harmonic transition-state theory on optB88-vdW//rev-vdW-DF2 run on the reaction Mo((CH3)3CN)(N(CH3)2)2* → Mo((CH3)3CN)(N(CH3)2)* + N(CH3)2* on Si-terminated tetragonal MoSi2(112) (remark: the same calculation in rev-vdW-DF2 missed its lab check on barriers; the barrier may be too low, as DFT didn't follow the whole path) finished: log10 of the forward rate constant in s⁻¹ (200 °C) = 11.4, log10 of the forward rate constant in s⁻¹ (300 °C) = 11.8, log10 of the forward rate constant in s⁻¹ (400 °C) = 12.0, log10 of the backward rate constant in s⁻¹ (300 °C, per site at unit coverages) = 4.3
harmonic transition-state theory on optB88-vdW//rev-vdW-DF2 run on the reaction Al(CH3CH(CH2)CH3)3Cl* → Al(CH3CH(CH2)CH3)2Cl* + CH3CH(CH2)CH3* on Al-terminated γ-TiAl(110) (remark: the same calculation in rev-vdW-DF2 missed its lab check on barriers; only an estimate, as no saddle converged) finished: log10 of the forward rate constant in s⁻¹ (200 °C) = 9.2, log10 of the forward rate constant in s⁻¹ (300 °C) = 9.9, log10 of the forward rate constant in s⁻¹ (400 °C) = 10.4, log10 of the backward rate constant in s⁻¹ (300 °C, per site at unit coverages) = 8.1
harmonic transition-state theory on optB88-vdW//rev-vdW-DF2 run on the reaction SiI3N(CH3)2* → N(CH3)2* + SiI3* on Si-terminated TiSi(210) (axes b < c < a) (remark: the same calculation in rev-vdW-DF2 missed its lab check on barriers; only an estimate, as no saddle converged; further bonds break past the saddle) finished: log10 of the forward rate constant in s⁻¹ (200 °C) = 6.3, log10 of the forward rate constant in s⁻¹ (300 °C) = 7.4, log10 of the forward rate constant in s⁻¹ (400 °C) = 8.2, log10 of the reaction probability per collision from the gas (300 °C) = 0.0
harmonic transition-state theory on RPBE//rev-vdW-DF2 run on surface reaction CH₂CHCH₂(ads) + O(ads) → CH₂CCH₂(ads) + OH(ads) on Mo(321) finished: log10 of the forward rate constant in s⁻¹ (200 °C, per site at unit coverages) = -5.3, log10 of the forward rate constant in s⁻¹ (300 °C, per site at unit coverages) = -2.1, log10 of the forward rate constant in s⁻¹ (400 °C, per site at unit coverages) = 0.1, log10 of the backward rate constant in s⁻¹ (300 °C, per site at unit coverages) = 5.1
harmonic transition-state theory on optB88-vdW//rev-vdW-DF2 run on SiH₂F₂* → SiH₂F* + F* on Ni/Si-terminated NiSi(111) (remark: the same calculation in rev-vdW-DF2 missed its lab check on barriers) finished: log10 of the forward rate constant in s⁻¹ (200 °C) = 4.5, log10 of the forward rate constant in s⁻¹ (300 °C) = 5.7, log10 of the forward rate constant in s⁻¹ (400 °C) = 6.6, log10 of the backward rate constant in s⁻¹ (300 °C, per site at unit coverages) = -2.1, log10 of the reaction probability per collision from the gas (300 °C) = -6.8
harmonic transition-state theory on optB88-vdW//rev-vdW-DF2 run on reaction Rh(acac)(cod)* → Rh(cod)* + acac* on Rh(111) precovered with 5.7 NH per nm², 1.57 nm² cell, acac: acetylacetonate, cod: 1,5-cyclooctadiene (remark: the same calculation in rev-vdW-DF2 missed its lab check on clean surfaces' barriers; may be too fast, as any rise to the separated fragments isn't counted) finished: log10 of the forward rate constant in s⁻¹ (200 °C) = -1.0, log10 of the forward rate constant in s⁻¹ (300 °C) = 1.2, log10 of the forward rate constant in s⁻¹ (400 °C) = 2.7, log10 of the reaction probability per collision from the gas (300 °C, if the layer doesn't block it) = -3.9
harmonic transition-state theory on optB88-vdW//rev-vdW-DF2 run on the reaction SiH3OC(CH3)(CHC(CH3)(O))* → acac* + SiH3* on Ir(111), acac: acetylacetonate (remark: the same calculation in rev-vdW-DF2 missed its lab check on barriers; a lower, chelated state may have been missed; the path may rise further; the barrier may be far too high, as the path may not begin at the reactant's lowest pose; it probably has a faster way to split; only an estimate, as no saddle converged; further bonds break past the saddle) finished: log10 of the forward rate constant in s⁻¹ (200 °C) = 7.3, log10 of the forward rate constant in s⁻¹ (300 °C) = 8.4, log10 of the forward rate constant in s⁻¹ (400 °C) = 9.2
harmonic transition-state theory on RPBE//rev-vdW-DF2 run on the reaction CCCC* → 2 C2* on Co/Si-terminated CoSi(100) finished: log10 of the forward rate constant in s⁻¹ (200 °C) = -1.5, log10 of the forward rate constant in s⁻¹ (300 °C) = 0.8, log10 of the forward rate constant in s⁻¹ (400 °C) = 2.5, log10 of the backward rate constant in s⁻¹ (300 °C, per site at unit coverages) = 0.9
harmonic transition-state theory on optB88-vdW//rev-vdW-DF2 run on the reaction CH2CHCH2O* → CHCHCH2O* + H* on Co(0001) (remark: the same calculation in rev-vdW-DF2 missed its lab check on barriers) finished: log10 of the forward rate constant in s⁻¹ (200 °C) = 7.8, log10 of the forward rate constant in s⁻¹ (300 °C) = 8.8, log10 of the forward rate constant in s⁻¹ (400 °C) = 9.4, log10 of the backward rate constant in s⁻¹ (300 °C, per site at unit coverages) = 8.8
harmonic transition-state theory on optB88-vdW//rev-vdW-DF2 run on surface decomposition of SiHF₃* to SiF₃* + H* on the Si termination of TiSi₂(111) in the C54 phase (remark: the same calculation in rev-vdW-DF2 missed its lab check on barriers; a pose with a barely broken bond is lower; DFT didn't follow the whole path) finished: log10 of the forward rate constant in s⁻¹ (200 °C) = 8.1, log10 of the forward rate constant in s⁻¹ (300 °C) = 8.6, log10 of the forward rate constant in s⁻¹ (400 °C) = 8.9
harmonic transition-state theory on r²SCAN+rVV10//rev-vdW-DF2 run on RhCl(PF₃)₂* + Al* → AlCl* + Rh(PF₃)₂* on RhAl(110) (mixed Al/Rh termination) (remark: the same calculation in rev-vdW-DF2 missed its lab check on barriers) finished: log10 of the forward rate constant in s⁻¹ (200 °C, per site at unit coverages) = 10.3, log10 of the forward rate constant in s⁻¹ (300 °C, per site at unit coverages) = 10.7, log10 of the forward rate constant in s⁻¹ (400 °C, per site at unit coverages) = 11.0, log10 of the backward rate constant in s⁻¹ (300 °C, per site at unit coverages) = -4.7
harmonic transition-state theory on rev-vdW-DF2 run on reaction between adsorbed cyclo[C(C(CH₂)(CH₃))CH(O)CHC(CH₂)CHCH] and adsorbed O that yields adsorbed cyclo[C(C(CH₂)₂)CH(O)CHC(CH₂)CHCH] and OH on Ru(0001) (remark: this method missed its lab check on barriers) finished: log10 of the forward rate constant in s⁻¹ (200 °C, per site at unit coverages) = 2.4, log10 of the forward rate constant in s⁻¹ (300 °C, per site at unit coverages) = 4.2, log10 of the forward rate constant in s⁻¹ (400 °C, per site at unit coverages) = 5.6, log10 of the backward rate constant in s⁻¹ (300 °C, per site at unit coverages) = 4.6